Computed values

r2SCAN meta-GGA run on PdNiGe2 (Pmm2), (110) surface, 4.8 Å film (remark: doubtful) finished: D(E) averaged from about 0.2 eV below to about 0.2 eV above EF = 0.312 states/eV per atom
PW91 run on Co (Fm-3m), (001) surface, 7.0 Å film finished: D(E) averaged from about 0.2 eV below to about 0.2 eV above EF = 1.214 states/eV per atom, spin polarization ratio near the Fermi energy = -74.65 %, largest local spin magnetic moment μ_spin = 1.840 μ_B
r2SCAN+rVV10 run on monoclinic Ni2Co3Si10 (No. 12), (100) slab, 10.9 Å film finished: D(E) averaged from about 0.2 eV below to about 0.2 eV above EF = 0.350 states/eV per atom
PBE+D3 run on monoclinic GeSSe (No. 10) (remark: doubtful) finished: D(E) averaged from about 0.2 eV below to about 0.2 eV above EF = 0.102 states/eV per atom
DFT-LDA run on Ni2Fe3, (001) film, about 13 Å thick ({100} on the underlying tetragonal axes) finished: D(E) averaged from about 0.2 eV below to about 0.2 eV above EF = 1.152 states/eV per atom, spin polarization ratio near the Fermi energy = -26.86 %, largest local spin magnetic moment μ_spin = 2.442 μ_B
DFT (PBEsol) run on orthorhombic RuZrSi2 (No. 26), (010) slab, 7.1 Å film finished: D(E) averaged from about 0.2 eV below to about 0.2 eV above EF = 0.847 states/eV per atom
DFT (PBE) run on B33 NiZr, (010) slab, 20.0 Å film finished: D(E) averaged from about 0.2 eV below to about 0.2 eV above EF = 0.870 states/eV per atom
DFT-LDA run on TaSe2 (P63/mmc), sheet, 3 layers finished: D(E) averaged from about 0.2 eV below to about 0.2 eV above EF = 0.786 states/eV per atom
DFT-LDA run on ZrTiGe2Si2 (C2), (100) surface, 10.9 Å film finished: D(E) averaged from about 0.2 eV below to about 0.2 eV above EF = 0.494 states/eV per atom
DFT-LDA run on orthorhombic ordered Ta0.5Nb0.5N (No. 44), (100) slab, 7.3 Å film finished: D(E) averaged from about 0.2 eV below to about 0.2 eV above EF = 0.530 states/eV per atom
DFT (PBE) run on β-Sn, (100) slab, 8.9 Å film finished: D(E) averaged from about 0.2 eV below to about 0.2 eV above EF = 0.527 states/eV per atom
vdW-DF2 run on trigonal HfSeTe (No. 156), sheet, 2 layers finished: D(E) averaged from about 0.2 eV below to about 0.2 eV above EF = 0.183 states/eV per atom